First-principles data

Sc3InN4 in I4/mmm; DFT (LDA); computed lowest direct band-gap energy E_dir 0.611 eV
KNiF2Cl2 in P4/mmm, on the lattice of KTiF2Cl2; DFT-r2SCAN; lowest Γ-point phonon frequency excluding acoustic modes (imaginary reported as negative) 75.83 cm-1
HfTaIn4 in P4/mmm, +2% biaxial strain in the (001) plane; MACE-MPA-0 (machine-learned potential); strain-induced change in total energy 7.973 meV/atom; average in-plane normal stress (+ tensile, − compressive) 2.713 GPa
W2Mo2SSe7 in P3m1; r2SCAN+rVV10; ΔH_f -0.7 eV/atom
Cu3Au-type Ni3In, +2% uniaxial strain along [110]; r2SCAN+rVV10; density of states within about 0.2 eV of the Fermi energy 0.693 states/eV per atom; ⟨v_F⟩ 2.932 10⁵ m/s; spin polarization around the Fermi energy -63.72 %; largest atomic spin magnetic moment 0.366 Bohr magnetons; strain-induced change in total energy 3.067 meV/atom; applied uniaxial stress (σ > 0 for tension) 3.808 GPa
In4P3As in Amm2; optB86b-vdW; computed lowest direct band-gap energy E_dir 0.146 eV
KGeP in P3m1; LDA (VWN) (remark: doubtful); effective mass of electrons 0.12 m_0
Sr2LaBiO6 in R-3; HISS (remark: doubtful); hole conductivity effective mass (directional harmonic mean) 0.947 m_0
Heusler FeCo2Ga, +1.6% biaxial strain in the (001) plane; DFT-r2SCAN; lowest Γ-point phonon frequency excluding acoustic modes (imaginary reported as negative) 213.9 cm-1
Co4HfNbSi4 in Cmmm, on the lattice of Co4HfZrSi4; DFT-r2SCAN; density of states within about 0.2 eV of the Fermi energy 0.463 states/eV per atom
Zn8Se3Te5 in P3m1; PET-OMAD-S (machine-learned potential); ΔH_f -0.5 eV/atom
CaTiIrIn in F-43m; N12; Hill shear modulus 41.64 GPa; modulus of elasticity (Hill average) 111.9 GPa; C11 166.9 GPa; C12 96.00 GPa; C44 46.35 GPa
RbZnSbI6 in P312; SCAN+rVV10; average volume per atom 44 Å³ per atom
Fe8Sb3As in I4mm; DFT-HSE06; density of states within about 0.4 eV of the Fermi energy 0.348 states/eV per atom; spin polarization around the Fermi energy -26.84 %; largest atomic spin magnetic moment 3.215 Bohr magnetons; enthalpy of mixing ΔH_mix from the P4/nmm end members Fe2As and Fe2Sb 21.69 meV/atom
CsNa2BN2 in I4/mmm; DFT-PBEsol; ε(0) 11
Zr2FeZn in P4/mmm; DFT-PBEsol; longitudinal wave speed c_L in a polycrystal 4.883 km/s; v_t (polycrystal) 2.197 km/s; Debye characteristic temperature from elastic data 288.8 K
VMoGe4 in C2/m; DFT-PBEsol; average volume per atom 15 Å³ per atom
Pb4SnSTe4 in R-3m, +2% biaxial strain in the (10-10) plane; DFT-HSE06 (remark: without LO-TO splitting); highest optical phonon frequency at Γ 183 cm-1
NbAs2 in C2/m; HISS+SOC (remark: doubtful: the gap is so narrow that the bands may be crossed or inverted); computed lowest direct band-gap energy E_dir 0.290 eV
CrRh2Sn in I4/mmm, +1% uniaxial strain along [110]; HSE03; total magnetic moment per atom 0.0 Bohr magnetons per atom
SrZnSi2N4 in I-4; DFT-PBEsol; effective mass of electrons 0.33 m_0
Sn3Ge8Pb in P3m1, -0.75% biaxial strain in the (11-20) plane; DFT-r2SCAN; cell parameter a 4.218 Å; c-axis length 20.88 Å; ρ 5.875 g/cm³; mean NN distance 2.556 Å; shortest Sn nearest-neighbour distance 2.606 Å; distance from Sn to its farthest first-shell neighbor 2.659 Å
Mg2HgSTe2 in Imm2; DFT-HSE06; computed electronic band gap 1.8 eV
Ge4C in R3m; PET-OMat-S (machine-learned potential); lowest Γ-point phonon frequency excluding acoustic modes (imaginary reported as negative) 48.03 cm-1